First-principles data

Calculations on HfCl4 adsorbed on a full inhibitor layer of diethyl sulfide (bound by Et2S → C2H5S* + C2H5*; 2.7 per nm²), less one molecule per cell, on clean W(110) surface (slab cell with a surface area of 1.48 nm²) with r2SCAN+rVV10 yield a closest Hf···W contact, Hf of the molecule to W of the surface of 2.87 Å.